Simulation summary

When PdAu2Cu9 in P-3m1 is calculated with MACE-MPA-0 (machine-learned potential), the formation energy per atom is -0.06 eV/atom.
When MgHg7SSe7 in P3m1 is calculated with LDA (remark: doubtful: it includes the strain energy of another functional's geometry), the formation energy per atom is -0.33 eV/atom.
When Tl₂Zn in I4/mcm is calculated with PET-OMat-S (machine-learned potential), the formation energy per atom is 0.07 eV/atom.
We ran r2SCAN on Au₂HfSc in Fm3̄m and found that its formation energy per atom is -0.64 eV/atom.
When Ga₂AlPd₄Sc in P4/mmm is calculated with r2SCAN, the formation energy per atom is -0.81 eV/atom.
We ran OFR2 on PtVHf₂ in P4/mmm and found that its formation energy per atom is -0.53 eV/atom.
We ran HSE06 on Al₂TiSr₃O₉ in P3̄m1 and found that its formation energy per atom is -2.78 eV/atom.
When Sc6SnSiO2 in Fm-3m is calculated with HSE06, the formation energy per atom is -1.49 eV/atom.
When Bi₄Mg₄Rb₂KCs in I4mm is calculated with HSE06, the formation energy per atom is -0.57 eV/atom.
When In₂CuAgNi₂ in P3m1 is calculated with HSE06, the formation energy per atom is -0.03 eV/atom.
When Ba2MgAu in P3m1 is calculated with LDA (remark: doubtful: it includes the strain energy of another functional's geometry), the formation energy per atom is -0.29 eV/atom.
We ran r2SCAN on NiAuFe in I4mm and found that its formation energy per atom is 0.06 eV/atom.
When Ag₂Hf in P4/nmm is calculated with OFR2, the formation energy per atom is -0.05 eV/atom.
When TiPd2Cd in P4/mmm is calculated with PET-OMAD-S (machine-learned potential), the formation energy per atom is -0.54 eV/atom.
We ran optB88-vdW on AgNbHf in P4/nmm and found that its formation energy per atom is -0.08 eV/atom.
When ZrW2C in P63/mmc is calculated with PET-OMat-S (machine-learned potential), the formation energy per atom is 0.02 eV/atom.